CsC2O2 (space group C2/m), uniaxial strain ∥ [010]: -2.4% by MS1 → ΔE vs. the undeformed cell 1.110 meV per atom, uniaxial stress (tension positive) -0.603 GPa
MgS2 (magnesium sulfide) (space group Pa-3), under biaxial strain of +2% in the (001) plane by vdW-DF3-opt2 → ΔE vs. the undeformed cell 6.029 meV per atom, half-trace of the in-plane stress tensor (compression negative) 2.461 GPa
ordered CuGaS0.5Te1.5 (space group C2), under biaxial strain of +2% in the (001) plane by DFT-PBEsol → ΔE vs. the undeformed cell 5.704 meV per atom, half-trace of the in-plane stress tensor (compression negative) 1.841 GPa
CaO (calcium oxide) (space group P63/mmc), under biaxial strain of +1.5% in the (0001) plane by r²SCAN+D4 → ΔE vs. the undeformed cell 5.270 meV per atom, half-trace of the in-plane stress tensor (compression negative) 4.021 GPa
Sr6ZrO8 (space group Fm-3m), +4.5% uniaxial strain along [111], other dimensions held by DFT-PBEsol → ΔE vs. the undeformed cell 17.35 meV per atom, uniaxial stress (tension positive) 7.096 GPa
MgCdZnO3 (magnesium cadmium zinc oxide) (space group P-3m1), -3% [0001] uniaxial strain, lateral dimensions fixed by r²SCAN-L → ΔE vs. the undeformed cell 9.346 meV per atom, uniaxial stress (tension positive) -8.822 GPa
ordered Hg0.5Zn0.5Te (space group P-4m2), under biaxial strain of +1.5% in the (001) plane by DFT-r2SCAN → ΔE vs. the undeformed cell 2.182 meV per atom, half-trace of the in-plane stress tensor (compression negative) 0.745 GPa
ordered In0.75Ga0.25P0.25Sb0.75 (space group Pm), +4.5% [001]/[010] shear strain by DFT-PBEsol → ΔE vs. the undeformed cell 4.881 meV per atom, shear stress 1.142 GPa
Ga2TaAsO8 (space group Cmmm), under biaxial strain of -1.2% in the (010) plane by DFT (LDA) → ΔE vs. the undeformed cell 6.275 meV per atom, half-trace of the in-plane stress tensor (compression negative) -7.967 GPa
YZnPO (space group R-3m), +6.75% [1-100]/[11-20] shear strain by PET-MAD-S 1.6+D3(BJ) (machine-learned potential) → ΔE vs. the undeformed cell 13.37 meV per atom, shear stress 3.966 GPa
ordered K1.5Na0.5Mo0.5W0.5O4 (space group P3m1), uniaxial strain ∥ [11-20]: -0.5% by r²SCAN+D3(BJ)-ATM → ΔE vs. the undeformed cell 0.066 meV per atom, uniaxial stress (tension positive) -0.244 GPa
Ba2SnPbO6 (barium tin lead oxide) (space group C2/m), +2% [100] uniaxial strain, lateral dimensions fixed by PBEsol+D3(BJ) → ΔE vs. the undeformed cell 4.011 meV per atom, uniaxial stress (tension positive) 4.150 GPa
In2Al5As4Bi3 (space group R3m), -0.8% uniaxial strain along [1-100] by HISS → ΔE vs. the undeformed cell 0.525 meV per atom, uniaxial stress (tension positive) -0.776 GPa
MgCdZn2S4 (space group Cm), +2.4% biaxial strain in the (001) plane, other dimensions held by DFT-PBEsol → ΔE vs. the undeformed cell 10.95 meV per atom, half-trace of the in-plane stress tensor (compression negative) 3.268 GPa
2H-CuAlO2 (space group P63/mmc), +1.6% biaxial strain in the (10-10) plane by rigid-ion Morse (force field) → ΔE vs. the undeformed cell 8.019 meV per atom, half-trace of the in-plane stress tensor (compression negative) 7.813 GPa
BaScSiF (space group P4/nmm), -1.5% biaxial strain in the (100) plane by MACE-MPA-0 (machine-learned potential) → ΔE vs. the undeformed cell 2.724 meV per atom, half-trace of the in-plane stress tensor (compression negative) -1.167 GPa